Computed values

Tricarbonyl(trimethylenemethane)ruthenium adsorbed on a full inhibitor layer of octylphosphonic acid (bound by OctPO3H2 + NH2* → PC8H18O3* + NH3; 4.3 per nm²), less one molecule per cell, on non-crystalline Si3N4 with 4.3 surface NH2 and 4.3 surface NH per square nanometer (1.16 nm² supercell) was studied in r2SCAN+rVV10 (remark: not checked against measurements; energies may be too low, as the slab itself rearranged; one patch of a glass that a learned potential made; the reference layer relaxed to a lower form; the slab has a lower form), where its ΔE_ads for the molecularly adsorbed state (negative = stable) equals -0.70 eV. Within r2SCAN+rVV10, the reaction Co(CO)3(NO) → Co(CO)2(NO)* + CO at a full inhibitor layer of (dimethylamino)trimethylsilane (bound by SiMe3(NMe2) + H* → SiC3H9* + C2H7N; 0.7 per nm²) on methylated amorphous SiO2 with 2.8 Si-CH3/nm² and 1.4 OH/nm² (model of SiOCH) (1.45 nm² supercell) (remark: not checked against measurements; from a constrained structure, not a true saddle; one patch of a glass that a learned potential made; the slab may have a lower form) is found to have an apparent barrier (transition state vs. separated reactants) of 1.05 eV, a surface reaction barrier starting from the adsorbed state of 1.60 eV and a change in transition-state energy on inhibition, inhibited minus uninhibited, most favourable site on each surface of 0.03 eV. The reaction HfCl4 → HfCl4 (which only trades Cl with the surface, and is left with no bond to it) on Cu(100), with half a layer of Cl in fourfold hollows (c(2×2)) (1.01 nm² cell) was studied in RPBE//r2SCAN+rVV10 (remark: r2SCAN+rVV10 missed its lab check on barriers), where its surface reaction barrier starting from the adsorbed state equals 1.69 eV and its apparent barrier (transition state vs. separated reactants) equals 2.02 eV. The reaction Ru(acac)3 → C15H20O6Ru* + H* (by C-H scission; Ru(acac)3 = tris(acetylacetonato)ruthenium) at a full inhibitor layer of (dimethylamino)trimethylsilane (bound by SiMe3(NMe2) → SiC5H14N* + ½ H2; 1.9 per nm²) on bare Ru(0001) (1.57 nm² cell) was studied in r2SCAN+rVV10 (remark: not checked against measurements; an unconfirmed saddle; the inhibitors move aside, over an unknown barrier), where its apparent barrier (transition state vs. separated reactants) equals 0.04 eV, its surface reaction barrier starting from the adsorbed state equals 0.95 eV and its change in transition-state energy on inhibition, inhibited minus uninhibited, most favourable site on each surface equals 3.67 eV. Within transition-state theory on rev-vdW-DF2//r2SCAN+rVV10, MoCl5 adsorbed on a full inhibitor layer of 3-hexyne (bound by hexyne + H* → C6H11*; 2.7 per nm²) on a-WO3 surface (4.1 OH nm⁻²) representing the native oxide of tungsten (1.46 nm² supercell) (remark: not checked against measurements; one patch of a glass that a learned potential made; with estimated vibrations) is found to have an Arrhenius parameter Ea of molecular desorption at 400 °C of 0.52 eV, a common logarithm of k_des in s⁻¹ for the molecularly adsorbed species leaving intact at 250 °C of 11.5 and a common logarithm of k_des in s⁻¹ for the molecularly adsorbed species leaving intact at 400 °C of 12.6. The reaction HfCp(NMe2)3 → Hf(C5H5)(NMe2)2* + NMe2* (HfCp(NMe2)3 = (cyclopentadienyl)tris(dimethylamido)hafnium) on clean, unfunctionalized surface of amorphous HfO2 (10 Pa gas pressure, 1.19 nm² cell) was studied in transition-state theory on r2SCAN+rVV10 (remark: this method missed its lab check on sticking probabilities; crowded by its periodic images; one patch of a glass that a learned potential made), where its Arrhenius activation energy for reaction from the adsorbed state (250 °C) equals 0.32 eV, its log10 of the prefactor of the reaction from the adsorbed state in s⁻¹ at 250 °C equals 13.6 and its lg(k/s⁻¹) for the reaction starting from the adsorbed state, 250 °C equals 10.6. The reaction Mo(CO)6 → MoC6O6* (in which its C bonds to the surface's N) on TiN(100) (clean surface) (1.16 nm² supercell) was studied in optB88-vdW//r2SCAN+rVV10 (remark: r2SCAN+rVV10 missed its lab check on barriers), where its surface reaction barrier starting from the adsorbed state equals 0.74 eV and its apparent barrier (transition state vs. separated reactants) equals -0.59 eV. The reaction [C4H9S]* + MoCl5 → Cl* + [C4H9S]MoCl4 at a full inhibitor layer of butanethiol (bound by BuSH → C4H9S* + ½ H2; 6.1 per nm²) on bare tungsten(110) (10 Pa gas pressure, 1.48 nm² cell) was studied in transition-state theory on rev-vdW-DF2//r2SCAN+rVV10 (remark: not checked against measurements; each molecule is taken to wait as the bound ion; from a constrained structure, not a true saddle; other bonds change too; the adsorbed precursor is ionized, so this holds only at about one per cell; the separated products may be too high; the top may be a constrained point on the way into the layer; with estimated vibrations), where its log10(r_net / s⁻¹) per site at 250 °C, competing reactions neglected equals -23.3, its log10(r_net / s⁻¹) per site at 400 °C, competing reactions neglected equals -18.4 and its log10(r_net / s⁻¹) per site at 550 °C, competing reactions neglected equals -15.2. Within transition-state theory on r2SCAN+rVV10, the reaction Ru(EtCp)2 → Ru(EtCp)* + EtCp* (Ru(EtCp)2 = bis(ethylcyclopentadienyl)ruthenium) on bare rhodium(111) (10 Pa gas pressure, 0.99 nm² cell) (remark: this method missed its lab check on sticking probabilities; a higher saddle may lie on the way; crowded by its periodic images; r2SCAN+rVV10's magnetism here may be an artefact; the adsorbed molecule has a nearly broken bond) is found to have a log10(r_net / s⁻¹) per site at 150 °C, competing reactions neglected of 4.2, a log10(r_net / s⁻¹) per site at 250 °C, competing reactions neglected of 4.1, a log10(r_net / s⁻¹) per site at 350 °C, competing reactions neglected of 4.1 and a log10(r_net / s⁻¹) per site at 450 °C, competing reactions neglected of 4.1. Within transition-state theory on rev-vdW-DF2//r2SCAN+rVV10, MoCl5 adsorbed on a full inhibitor layer of (dimethylamino)dimethyl(3,3,3-trifluoropropyl)silane (bound by SiMe2(C2H4CF3)(NMe2) + H* → SiC5H10F3* + C2H7N; 1.8 per nm²) on amorphous Al2O3 with 7.2×10¹⁴ OH/cm² (10 Pa gas pressure, 1.11 nm² cell) (remark: not checked against measurements; one patch of a glass that a learned potential made; the slab has a lower form; with estimated vibrations) is found to have a log10(θ) at adsorption-desorption equilibrium for the intact molecule, 400 °C, reactions ignored of -11.6. Within transition-state theory on r2SCAN+rVV10, the reaction MoO2(acac)* + H2 → (MoO2(acac)·H2)* (with its H-H bond parted) on hydroxylated monoclinic ZrO2(-111), with 4.5 bridging OH per nm², carrying the product of O-H* + MoO2(acac)2 → O-MoO2(acac)* + Hacac (10 Pa gas pressure, 1.33 nm² cell) (remark: not checked against measurements; a lower path may exist; with estimated vibrations) is found to have a log10 of the prefactor of the reaction from the adsorbed state in s⁻¹ at 250 °C of 11.9 and a lg(k/s⁻¹) for the reaction starting from the adsorbed state, 250 °C of -6.0. Within transition-state theory on optB88-vdW//r2SCAN+rVV10, the reaction O-[C3H9Si]* + MoO2Cl2 → O-MoOCl2(O[C3H9Si])* at a full inhibitor layer of (dimethylamino)trimethylsilane (bound by SiMe3(NMe2) + H* → SiC3H9* + C2H7N; 2.8 per nm²) on ZnO(0001) (wurtzite, hydroxylated, bridging OH 5.6/nm²) (10 Pa gas pressure, 1.44 nm² cell) (remark: not checked against measurements; from a constrained structure, not a true saddle; other bonds change too; the polar slab has an unscreened field; the top may be a constrained point on the way into the layer; with estimated vibrations) is found to have an Arrhenius activation energy for reaction from the adsorbed state (400 °C) of 1.16 eV, a lg(k/s⁻¹) for the reaction starting from the adsorbed state, 400 °C of 2.5, a log10 of the rate constant of the reverse reaction in s⁻¹ at 400 °C of -3.1 and a log10 of the reactive sticking coefficient at 400 °C of -12.3. Within transition-state theory on r2SCAN+rVV10, H2O adsorbed on a full inhibitor layer of ethanol (bound by EtOH + OH* → C2H5O* + H2O; 5.7 per nm²) on native oxide of Co metal (wurtzite CoO(0001) model, 5.7 bridging OH groups per nm²) (1.40 nm² supercell) (remark: this method missed its lab check on layers' densities and losses; includes a rearrangement of the surface; the reference surface relaxed to a lower form) is found to have an Arrhenius parameter Ea of molecular desorption at 250 °C of 0.75 eV, a log10 of the frequency factor for molecular desorption in s⁻¹ at 250 °C of 17.5, a common logarithm of k_des in s⁻¹ for the molecularly adsorbed species leaving intact at 150 °C of 8.6, a common logarithm of k_des in s⁻¹ for the molecularly adsorbed species leaving intact at 250 °C of 10.3, a common logarithm of k_des in s⁻¹ for the molecularly adsorbed species leaving intact at 350 °C of 11.4 and a common logarithm of k_des in s⁻¹ for the molecularly adsorbed species leaving intact at 450 °C of 12.2. Within transition-state theory on rev-vdW-DF2//r2SCAN+rVV10, the reaction MoO2Cl2 → MoO2Cl* + Cl* at a full inhibitor layer of (dimethylamino)trimethylsilane (bound by SiMe3(NMe2) → SiC5H14N* + ½ H2; 2.0 per nm²), less one molecule per cell, on clean β-Mo2N-type tetragonal W2N(001) (10 Pa gas pressure, 1.46 nm² cell) (remark: not checked against measurements; its electronic state is in doubt; the product can fall back, so it assumes a further step that takes 1 s; the slab has a lower form; with estimated vibrations) is found to have a log10(r_net / s⁻¹) per site at 250 °C, competing reactions neglected of 1.8, a log10(r_net / s⁻¹) per site at 400 °C, competing reactions neglected of 1.6 and a log10(r_net / s⁻¹) per site at 550 °C, competing reactions neglected of 1.5. Within transition-state theory on rev-vdW-DF2//r2SCAN+rVV10, the reaction N-H* + Ru(tmm)(CO)3 → N-Ru(CO)3(tmm·H)* (Ru(tmm)(CO)3 = tricarbonyl(trimethylenemethane)ruthenium) on Si(100)-(2×1), with one NH2 and one H on each dimer, and every NH2 on the same side of the row (1.18 nm² cell, gas at 10 Pa) (remark: this method missed its lab check on sticking probabilities; the saddle may be that of another motion; with estimated vibrations) is found to have an Arrhenius activation energy for reaction from the adsorbed state (250 °C) of 1.04 eV, a lg(k/s⁻¹) for the reaction starting from the adsorbed state, 250 °C of 1.8, a log10 of the rate constant of the reverse reaction in s⁻¹ at 250 °C of 7.7 and a log10 of the gross forward rate per site in s⁻¹ at 250 °C, not corrected for the reverse reaction of -7.6.